{"compound": "Sc2AgGa3", "space_group": "Pmm2", "method": "PBEsol", "Debye temperature from elastic wave velocities [K]": 380.3}
{"compound": "rhombohedral CuGePAs", "space_group": "R3m", "method": "PBEsol", "Debye temperature from elastic wave velocities [K]": 298.8}
{"compound": "orthorhombic Ti2Ag5Au", "space_group": "Cmmm", "method": "SevenNet-l3i5 (machine-learned potential)", "Debye temperature from elastic wave velocities [K]": 241.9}
{"compound": "orthorhombic BaMgTe2", "space_group": "Pnma", "method": "PET-OMAD-S (machine-learned potential)", "Debye temperature from elastic wave velocities [K]": 176.2}
{"compound": "orthorhombic MgLaNO", "space_group": "Pmc21", "method": "PBEsol", "Debye temperature from elastic wave velocities [K]": 308.1}
{"compound": "triclinic Cd2Si3GeO10", "space_group": "P-1", "method": "PBEsol", "Debye temperature from elastic wave velocities [K]": 569.2}
{"compound": "tetragonal Pt2CuZn", "space_group": "I4/mmm", "method": "PBEsol", "Debye temperature from elastic wave velocities [K]": 291.9}
{"compound": "Ba2CaTe3", "space_group": "P-3m1", "method": "PBEsol", "Debye temperature from elastic wave velocities [K]": 191.9}
{"compound": "Rb2ZnGeS4", "space_group": "I-42m", "method": "PBEsol", "Debye temperature from elastic wave velocities [K]": 235.2}
{"compound": "orthorhombic K2NaSbS2Se2", "space_group": "Fmm2", "method": "PET-OMAD-S+D3(BJ) (machine-learned potential)", "Debye temperature from elastic wave velocities [K]": 207.2}
{"compound": "rhombohedral Na2HfTeO6", "space_group": "R-3", "method": "PBEsol", "Debye temperature from elastic wave velocities [K]": 510.4}
{"compound": "monoclinic ordered SiTe1.5S0.5", "space_group": "C2", "method": "PET-OMAD-S (machine-learned potential)", "remark": "doubtful: it relaxed to a cell whose proportions differ from the given one's by over 8%", "Debye temperature from elastic wave velocities [K]": 176.5}
{"compound": "tetragonal K2AuH5", "space_group": "I4mm", "method": "PBEsol+D3", "Debye temperature from elastic wave velocities [K]": 196.9}
{"compound": "monoclinic HfMnFe6Al4", "space_group": "C2/m", "method": "MACE-MPA-0 (machine-learned potential)", "Debye temperature from elastic wave velocities [K]": 436.4}
{"compound": "monoclinic Pt5Ge", "space_group": "C2/m", "method": "PBEsol", "Debye temperature from elastic wave velocities [K]": 212.8}
{"compound": "rhombohedral LaPtAuIn", "space_group": "R3m", "method": "PBEsol", "Debye temperature from elastic wave velocities [K]": 184.3}